- Mg4CdSnS6 (magnesium cadmium tin sulfide) [P2/m]: DFT (PBEsol) E_form -1.13 eV/atom
- intermetallic SrPtGa6 [P4/mmm]: DFT-LDA E_form -0.54 eV/atom
- Br6 Cs1 Sb1 Sn1 [P312]: TM E_form -1.11 eV/atom
- intermetallic Mg5Ag3 [Cmmm]: HSE06 hybrid DFT (remark: doubtful: it includes the strain energy of another functional's geometry) E_form -0.17 eV/atom